With ωB97M-V/SMD//B3LYP-D4, we obtain for Si(OH)₃–OSiH₃ + H2O (aqueous Si–O cleavage assisted by HF, SiO₂ cluster model) (3 further explicit waters, etchant at 1 mol/L, associative path) (remark: this method missed its lab check) a G(reactant complex) − G(separated reactants) at 25 °C of 25.6 kJ mol⁻¹, a ΔG of TS1 for Si-O bond formation at 25 °C with respect to the separate reactants of 61.5 kJ mol⁻¹, a ΔG of the first intermediate (adduct) vs. separated reactants at 25 °C of 59.2 kJ mol⁻¹, a relative Gibbs energy of the adduct INT2 (25 °C, separated reactants as zero) of 86.9 kJ mol⁻¹, a free energy of adduct intermediate IM3 with respect to the isolated reactants at 25 °C of 79.7 kJ mol⁻¹ and a relative free energy of the product complex (PC) at 25 °C, with the sum of the isolated reactants set to zero of 36.3 kJ mol⁻¹.